Relaxed structures from a DFT study of interstitial Be at the P core of the 30° Shockley partial in InP (F-43m)

They can include metastable forms and reference structures, such as a clean host or a free molecule. Learned potentials proposed many of the starting structures, and made any amorphous part.

The defect in the dipole's cell (BeIn288P288, charge -2), relaxed in r2SCAN:
577
Lattice="22.3452 -20.4671 0.9988 21.172 20.4671 -0.9253 0 0 16.707" pbc="T T T"
P 13.019 9.806 -0.412
In 27.559 7.218 -0.257
P 27.526 9.771 -0.254
In 15.445 10.639 -0.28
In 29.927 10.638 -0.334
P 17.9 6.384 -0.237
P 25.152 6.369 -0.199
In 20.317 7.225 -0.199
P 20.294 9.782 -0.209
In 22.708 10.633 -0.202
P 15.471 13.199 -0.25
P 22.714 13.189 -0.157
In 17.895 14.045 -0.168
In 25.125 14.052 -0.198
P 17.959 16.6 -0.068
P 25.153 16.604 -0.111
In 20.384 17.468 -0.041
In 13.475 -2.977 0.216
In 27.997 -2.985 0.224
P 11.125 -3.909 0.436
P 32.975 -3.743 0.363
In 11.151 -6.444 0.452
In 32.95 -6.324 0.478
P 8.755 -7.299 0.643
In 6.382 -2.975 0.73
In 35.416 -2.928 0.85
In 4.138 0.449 0.981
P 6.464 -0.455 1.212
P 42.911 -0.442 1.153
In 40.536 0.428 1.194
P 35.617 -0.397 1.285
P 4.442 2.998 1.27
In 6.906 3.815 1.392
In 35.93 3.886 1.518
P 6.939 6.383 1.458
P 35.976 6.437 1.551
In 9.374 7.206 1.616
P 11.905 2.963 1.737
P 33.525 3.125 1.688
In 31.157 7.281 1.703
P 31.144 9.821 1.735
In 11.801 10.676 1.659
In 14.311 3.835 1.839
P 14.258 6.396 1.757
P 28.771 6.381 1.825
In 16.679 7.234 1.843
P 16.665 9.793 1.819
In 26.32 10.63 1.838
P 19.186 2.975 1.933
P 26.433 2.965 1.949
In 28.831 3.823 1.884
P 21.532 6.373 1.896
In 23.943 7.222 1.888
P 23.912 9.777 1.883
In 19.085 10.638 1.878
P 19.102 13.196 1.921
P 26.311 13.181 1.881
In 21.52 14.053 1.939
P 31.263 -0.457 1.971
In 21.598 3.817 1.954
P 21.577 16.609 2.039
In 23.995 17.489 2.002
P 9.791 -0.459 2.104
P 16.915 -0.426 2.086
P 24.179 -0.447 2.086
In 12.131 0.428 2.097
In 19.318 0.422 2.077
In 26.577 0.411 2.057
P 21.929 -3.841 2.233
In 17.076 -2.978 2.242
P 19.529 -17.479 2.306
In 21.942 -16.618 2.267
P 22.013 -14.058 2.343
P 19.586 -7.238 2.329
In 21.997 -6.396 2.321
P 14.681 -3.831 2.313
P 29.233 -3.844 2.346
In 24.341 -2.998 2.251
In 33.506 0.659 2.332
In 17.207 -13.192 2.393
In 24.436 -13.219 2.351
P 24.453 -10.657 2.37
P 17.207 -10.638 2.407
In 19.616 -9.794 2.364
In 26.877 -9.822 2.417
P 26.862 -7.259 2.376
In 14.747 -6.385 2.398
In 31.652 -2.954 2.387
In 12.377 -9.799 2.533
P 12.353 -7.25 2.542
In 29.281 -6.402 2.452
In 9.879 -2.97 2.479
P 31.735 -10.681 2.56
P 34.166 -7.214 2.596
In 7.544 -6.434 2.731
In 36.601 -6.397 2.827
P 7.533 -3.899 2.802
P 36.656 -3.838 2.922
In 39.105 -3.009 3.027
P 2.981 -0.418 3.108
In 0.593 0.431 3.181
P 39.353 -0.461 3.264
In 7.739 0.423 3.299
In 36.969 0.373 3.362
P 8.105 2.967 3.519
P 37.1 2.957 3.571
P 10.588 6.32 3.732
In 34.78 7.277 3.653
In 10.579 3.728 3.768
In 32.386 3.985 3.805
P 32.354 6.511 3.796
In 13.004 7.216 3.827
P 13.013 9.793 3.767
In 29.934 10.653 3.832
P 17.901 6.379 3.942
In 27.563 7.235 3.914
P 27.531 9.788 3.918
In 15.438 10.64 3.897
P 15.462 13.204 3.927
P 15.549 2.975 3.953
P 22.821 2.967 4.049
P 30.041 2.964 3.959
In 17.965 3.821 4.012
In 25.222 3.82 4.028
P 25.159 6.375 3.973
In 20.317 7.224 3.98
P 20.294 9.781 3.967
In 22.708 10.633 3.975
P 22.714 13.188 4.02
In 17.889 14.045 4.012
In 25.125 14.047 3.984
In 30.122 0.385 4.098
P 17.95 16.602 4.12
P 25.161 16.602 4.078
In 20.376 17.469 4.137
P 27.734 -0.456 4.183
P 13.293 -0.441 4.238
P 20.576 -0.438 4.153
In 15.697 0.422 4.172
In 22.97 0.413 4.159
P 18.31 -3.838 4.323
In 20.711 -2.99 4.31
P 23.138 -17.473 4.352
In 18.321 -16.628 4.402
In 25.571 -16.623 4.356
P 25.639 -14.059 4.448
In 20.806 -13.21 4.434
P 23.213 -7.248 4.418
In 18.376 -6.392 4.416
P 25.566 -3.852 4.359
In 13.472 -2.99 4.405
In 27.984 -2.998 4.407
P 18.395 -14.065 4.47
In 28.067 -13.215 4.527
P 20.819 -10.65 4.452
P 28.097 -10.648 4.526
In 16.004 -9.793 4.502
In 23.236 -9.807 4.453
P 15.974 -7.242 4.47
In 25.632 -6.409 4.451
P 32.988 -3.729 4.538
P 13.604 -10.648 4.592
In 30.525 -9.798 4.628
P 30.535 -7.222 4.562
In 11.128 -6.377 4.624
P 11.07 -3.812 4.593
In 32.954 -6.313 4.654
P 8.744 -7.271 4.804
In 6.41 -3.04 4.943
In 35.455 -2.97 5.022
In 33.587 0.652 5.13
In 4.184 0.437 5.218
P 6.551 -0.495 5.29
P 42.889 -0.438 5.322
In 40.5 0.428 5.387
P 35.828 -0.472 5.493
P 4.431 2.993 5.454
In 6.873 3.846 5.573
P 6.928 6.407 5.634
In 35.957 3.894 5.675
P 35.986 6.441 5.727
In 9.37 7.207 5.794
In 11.799 10.676 5.834
P 11.863 2.899 5.911
P 33.569 3.101 5.862
P 14.242 6.368 5.934
In 31.147 7.297 5.901
P 31.136 9.836 5.914
In 14.285 3.8 6.013
In 28.82 3.829 6.024
P 28.765 6.387 5.996
In 16.665 7.22 6.016
P 16.657 9.782 5.992
In 26.32 10.623 6.016
P 19.206 2.977 6.11
P 26.424 2.966 6.121
In 21.614 3.822 6.132
P 21.539 6.377 6.071
In 23.949 7.222 6.062
P 23.911 9.776 6.06
In 19.079 10.629 6.053
P 19.099 13.186 6.095
P 26.306 13.172 6.063
In 21.516 14.046 6.116
P 17.007 -0.437 6.218
P 31.464 -0.385 6.175
In 19.388 0.425 6.23
P 21.568 16.602 6.211
In 23.982 17.478 6.186
P 24.152 -0.451 6.273
In 26.54 0.412 6.255
In 21.932 -16.619 6.445
P 21.926 -3.843 6.414
In 17.102 -2.989 6.405
In 24.338 -3.002 6.432
In 12.136 0.379 6.38
P 19.516 -17.479 6.482
P 22.007 -14.058 6.52
In 24.427 -13.208 6.533
P 24.451 -10.646 6.549
In 19.619 -9.794 6.544
P 19.587 -7.238 6.51
In 21.998 -6.398 6.501
P 14.717 -3.864 6.465
P 29.258 -3.817 6.52
In 17.216 -13.189 6.569
P 17.21 -10.636 6.588
In 26.873 -9.799 6.603
P 26.868 -7.237 6.556
In 14.761 -6.413 6.563
In 29.292 -6.38 6.63
In 31.68 -2.908 6.564
P 31.733 -10.681 6.736
In 12.384 -9.83 6.683
P 12.369 -7.289 6.659
P 34.164 -7.215 6.771
In 9.951 -3.142 6.799
In 7.541 -6.456 6.918
In 36.598 -6.401 7.015
P 7.544 -3.922 7.019
P 36.646 -3.844 7.127
In 39.086 -2.992 7.212
P 2.964 -0.43 7.285
In 0.585 0.434 7.338
In 7.691 0.434 7.364
P 9.999 -0.656 7.476
P 39.305 -0.439 7.473
In 36.917 0.456 7.609
P 8.1 2.962 7.659
P 37.102 3.012 7.763
In 34.772 7.266 7.829
In 10.579 3.722 7.947
P 10.584 6.314 7.904
P 13.01 9.79 7.941
In 32.368 3.897 7.952
P 32.361 6.448 7.958
In 12.999 7.213 8.001
In 29.919 10.649 8.016
P 15.57 2.981 8.12
P 30.001 2.996 8.124
P 17.907 6.391 8.115
In 27.56 7.22 8.095
P 20.294 9.785 8.145
P 27.524 9.772 8.096
In 15.437 10.63 8.073
P 15.467 13.192 8.103
In 30.173 0.449 8.205
P 22.825 2.965 8.231
In 17.979 3.837 8.18
In 25.228 3.818 8.21
P 25.154 6.372 8.153
In 20.324 7.23 8.154
In 22.709 10.633 8.153
P 22.71 13.187 8.199
In 17.892 14.041 8.185
In 25.121 14.042 8.166
P 13.556 -0.482 8.336
P 27.78 -0.439 8.332
In 15.88 0.442 8.312
P 17.956 16.598 8.283
P 25.149 16.591 8.253
In 20.379 17.467 8.314
P 20.564 -0.436 8.353
In 22.96 0.411 8.354
P 23.132 -17.473 8.528
In 25.561 -16.618 8.542
P 18.307 -3.838 8.508
P 25.575 -3.846 8.539
In 20.709 -2.989 8.492
In 18.337 -16.617 8.589
P 25.635 -14.056 8.623
In 20.811 -13.208 8.618
P 20.824 -10.647 8.633
In 23.24 -9.804 8.638
P 23.217 -7.244 8.599
In 18.371 -6.393 8.596
In 25.637 -6.405 8.636
In 13.539 -3.032 8.569
In 27.994 -2.984 8.578
P 18.399 -14.055 8.652
In 28.06 -13.207 8.714
P 28.093 -10.642 8.705
In 15.995 -9.801 8.682
P 15.969 -7.248 8.654
P 30.531 -7.224 8.739
P 32.976 -3.739 8.717
P 13.59 -10.651 8.771
In 30.522 -9.799 8.805
In 11.184 -6.561 8.794
In 32.951 -6.319 8.831
P 11.223 -4.054 8.774
P 8.746 -7.282 8.99
In 6.373 -2.985 9.12
In 35.417 -2.926 9.203
P 6.459 -0.446 9.37
In 4.121 0.453 9.41
P 42.93 -0.443 9.499
In 40.55 0.427 9.542
P 35.617 -0.394 9.637
P 4.424 3.001 9.63
P 10.05 -0.645 9.706
In 6.884 3.823 9.753
P 6.929 6.391 9.803
In 35.93 3.888 9.875
P 35.974 6.439 9.912
P 33.525 3.125 10.042
In 9.367 7.203 9.968
In 11.798 10.674 10.01
P 11.905 2.921 10.068
P 14.254 6.385 10.105
In 31.153 7.278 10.052
P 31.142 9.817 10.079
In 14.307 3.822 10.179
In 28.83 3.821 10.238
P 21.538 6.378 10.248
P 28.768 6.379 10.178
In 16.675 7.228 10.193
In 23.949 7.226 10.241
P 16.66 9.788 10.171
P 23.916 9.78 10.236
In 19.079 10.633 10.231
In 26.327 10.634 10.192
P 26.322 13.184 10.237
P 31.262 -0.456 10.325
In 12.274 0.384 10.335
P 19.201 2.978 10.287
P 26.432 2.964 10.304
In 21.609 3.823 10.307
P 19.094 13.19 10.275
In 21.511 14.045 10.297
In 19.377 0.427 10.441
In 26.575 0.411 10.416
P 21.559 16.601 10.393
In 23.978 17.465 10.363
P 16.994 -0.431 10.451
P 24.176 -0.446 10.45
In 21.945 -16.623 10.633
P 21.928 -3.839 10.593
In 17.108 -2.985 10.597
In 24.341 -2.998 10.609
P 19.53 -17.48 10.663
P 22.014 -14.062 10.702
In 24.436 -13.219 10.722
P 24.452 -10.657 10.732
In 19.614 -9.793 10.721
P 26.86 -7.261 10.74
P 19.584 -7.237 10.689
In 21.996 -6.395 10.679
P 14.724 -3.86 10.675
P 29.231 -3.842 10.701
In 9.953 -3.037 10.745
In 31.651 -2.954 10.741
In 33.505 0.659 10.684
In 17.206 -13.191 10.75
P 17.205 -10.637 10.768
In 26.878 -9.826 10.798
In 14.764 -6.41 10.751
In 29.279 -6.401 10.81
P 31.733 -10.683 10.91
In 12.39 -9.847 10.888
P 12.384 -7.311 10.893
P 34.165 -7.216 10.947
In 7.548 -6.39 11.087
In 36.6 -6.398 11.179
P 7.561 -3.846 11.179
In 8.126 0.254 11.21
P 36.656 -3.839 11.274
In 39.104 -3.009 11.38
P 2.969 -0.448 11.489
In 0.592 0.428 11.547
P 39.355 -0.461 11.609
In 36.971 0.373 11.712
P 8.156 2.891 11.77
P 37.099 2.958 11.928
In 34.779 7.278 12.018
In 10.576 3.732 12.092
P 10.6 6.323 12.07
P 32.352 6.512 12.147
P 13.014 9.796 12.117
In 32.385 3.986 12.158
In 13.008 7.221 12.174
In 29.931 10.651 12.175
P 15.548 2.978 12.298
P 30.04 2.964 12.313
P 17.899 6.378 12.292
P 25.157 6.374 12.328
In 20.316 7.218 12.331
In 27.562 7.232 12.268
P 20.288 9.773 12.32
P 27.53 9.783 12.272
In 15.438 10.641 12.251
In 22.701 10.619 12.329
P 15.46 13.204 12.28
In 25.112 14.017 12.34
P 22.819 2.967 12.407
In 17.964 3.821 12.359
In 25.221 3.818 12.384
P 22.701 13.169 12.375
In 17.887 14.045 12.368
P 25.125 16.554 12.428
P 13.342 -0.457 12.508
P 27.733 -0.456 12.54
P 20.574 -0.436 12.541
In 15.728 0.428 12.494
In 22.969 0.414 12.528
In 30.122 0.385 12.453
P 17.944 16.601 12.474
In 20.37 17.468 12.498
P 23.147 -17.478 12.715
In 25.586 -16.635 12.74
P 25.565 -3.852 12.718
P 18.311 -3.835 12.697
In 13.479 -3.01 12.739
In 20.713 -2.988 12.674
In 18.32 -16.628 12.759
P 18.394 -14.064 12.827
P 25.648 -14.071 12.811
In 20.804 -13.211 12.791
P 20.817 -10.649 12.809
In 23.234 -9.807 12.813
P 15.971 -7.239 12.843
P 23.211 -7.247 12.776
In 18.373 -6.389 12.778
In 25.631 -6.409 12.812
In 27.983 -2.999 12.763
In 28.094 -13.274 12.922
P 28.105 -10.691 12.894
In 16 -9.79 12.865
P 30.534 -7.231 12.916
In 11.141 -6.413 12.945
P 11.094 -3.862 12.89
P 32.987 -3.733 12.891
P 13.601 -10.646 12.971
In 30.522 -9.809 12.984
In 32.952 -6.318 13.007
P 8.746 -7.276 13.144
In 6.342 -3.012 13.324
In 35.454 -2.972 13.374
Be 8.217 -0.435 13.427
In 33.588 0.652 13.482
In 4.271 0.378 13.562
P 42.875 -0.44 13.678
In 40.491 0.426 13.738
P 35.829 -0.473 13.843
P 4.468 2.945 13.806
In 6.966 3.626 13.921
In 35.955 3.895 14.031
P 6.965 6.254 14.002
P 35.984 6.443 14.089
In 9.366 7.182 14.137
P 11.869 2.942 14.248
P 33.567 3.102 14.215
In 11.795 10.668 14.185
P 6.38 -0.701 14.297
P 14.251 6.382 14.283
In 31.148 7.3 14.252
P 16.66 9.786 14.345
P 31.134 9.84 14.262
In 14.285 3.816 14.358
In 28.82 3.83 14.379
P 21.532 6.37 14.426
P 28.765 6.388 14.351
In 16.672 7.225 14.369
In 23.943 7.214 14.418
P 23.906 9.766 14.414
In 19.081 10.63 14.407
In 26.315 10.611 14.373
P 19.099 13.187 14.449
P 26.306 13.154 14.416
P 31.466 -0.387 14.528
P 19.191 2.974 14.465
P 26.424 2.967 14.476
In 21.602 3.815 14.487
In 21.515 14.048 14.47
In 23.985 17.498 14.53
P 16.938 -0.427 14.604
P 24.151 -0.45 14.637
In 12.105 0.402 14.565
In 19.337 0.421 14.603
In 26.54 0.413 14.614
P 21.571 16.602 14.565
P 9.817 -0.639 14.719
P 19.517 -17.481 14.837
In 21.934 -16.622 14.802
P 14.687 -3.837 14.84
P 21.924 -3.842 14.776
In 17.08 -2.979 14.767
In 24.336 -3 14.79
P 22.009 -14.06 14.873
In 17.213 -13.187 14.925
In 24.431 -13.214 14.889
P 24.454 -10.651 14.902
P 17.207 -10.633 14.948
In 19.615 -9.792 14.9
P 26.871 -7.25 14.909
P 19.583 -7.236 14.87
In 14.744 -6.391 14.926
In 21.995 -6.397 14.858
P 29.259 -3.822 14.874
In 31.681 -2.911 14.917
In 26.881 -9.816 14.958
P 12.345 -7.246 15.038
In 29.293 -6.386 14.983
P 31.731 -10.7 15.086
In 12.373 -9.795 15.053
P 34.161 -7.221 15.124
In 9.907 -3.136 15.061
In 7.549 -6.492 15.276
In 36.595 -6.403 15.369
P 7.534 -3.981 15.359
P 36.644 -3.845 15.481
In 39.085 -2.993 15.567
P 2.917 -0.414 15.611
In 0.559 0.438 15.701
P 39.3 -0.441 15.827
In 36.913 0.453 15.962
P 8.216 2.877 16.118
P 37.101 3.008 16.115
In 34.767 7.282 16.187
In 10.62 3.779 16.311
In 32.369 3.901 16.305
P 10.609 6.354 16.257
P 32.36 6.453 16.312
In 13.02 7.235 16.353
P 15.543 2.982 16.476
P 30.002 2.997 16.478
In 17.957 3.826 16.535
In 8.464 0.32 16.591
In 30.178 0.451 16.558
P 22.818 2.964 16.585
In 25.223 3.815 16.564
P 13.325 -0.429 16.704
P 20.538 -0.436 16.712
P 27.786 -0.44 16.685
In 15.712 0.428 16.676
In 22.94 0.41 16.709
In 20.695 -2.989 16.848
P 23.141 -17.47 16.879
In 18.334 -16.619 16.94
In 25.586 -16.636 16.876
P 23.219 -7.246 16.95
P 18.289 -3.831 16.866
P 25.578 -3.846 16.89
P 18.399 -14.057 17.003
P 25.645 -14.07 16.97
In 28.088 -13.26 17.041
In 20.81 -13.208 16.967
P 20.824 -10.648 16.984
In 15.989 -9.788 17.039
In 23.24 -9.805 16.986
P 15.956 -7.234 17.013
In 18.361 -6.386 16.952
In 25.638 -6.404 16.982
P 28.103 -10.682 17.05
P 13.582 -10.631 17.134
P 30.532 -7.234 17.092
In 30.523 -9.812 17.154
